DFT results

* Mn2Ni3Mg8O13 [P1, #1]: r²SCAN+U heat of formation -2.45 eV atom⁻¹